Simulation summary

HSE06@PBE gives Al2Si2O7 [C2/c] a calculated smallest direct gap of 7.113 eV.
r2SCAN meta-GGA gives the (1 0 0) surface of SrAuSi3 [I4mm, No. 107] (4.5 Å slab) (remark: doubtful) a density of states within about 0.2 eV of the Fermi level of 0.463 states/eV per atom.
DFT (PBEsol) predicts that a neutral Li interstitial in In2Ga2AlP5 [Cm] (30-atom cell, from the pure elements) (remark: doubtful) has a formation energy of 0.12 eV.
DFT (PBE) predicts that the (11-20) surface of Al2PAs [R-3m, No. 166] (16.4 Å slab) has a surface energy of 0.77 J/m².
SCAN predicts that spinel cadmium ferrite [Fd-3m, No. 227] has a magnetic moment of 1.43 μB per atom.
MS2 predicts that MgCd2ZnTe4 [Cm] has an electron effective mass of 0.11 electron masses.
PBE+D3(BJ) gives antimony replacing sulfur (site 1 of 4) in NbMo3S8 [Pmm2, No. 25] (1 of 16 replaced) a substitution energy of 2.16 eV.
DFT-LDA predicts that the (0 0 1) surface of LiTiO2 [I41/amd, No. 141] (8.4 Å slab) has a work function of 2.81 eV.
DFT (PBE) gives Ag2CeAs2 [P-3m1, No. 164] a formation energy of -0.60 eV per atom.
PET-OMAD-S (machine-learned potential) predicts that MgPb [C2/m, No. 12] has a volume of 25.3 Å³ per atom.
PBE+D3(BJ) gives an atomically thin sheet of PbTiBr6 [R3, No. 146] (1-layer slab) an ionization energy of 6.75 eV.
HSE06 hybrid DFT predicts that the (0 1 0) surface of YSc2N3 [Immm, No. 71] (4.7 Å slab) has a calculated smallest direct gap of 1.619 eV.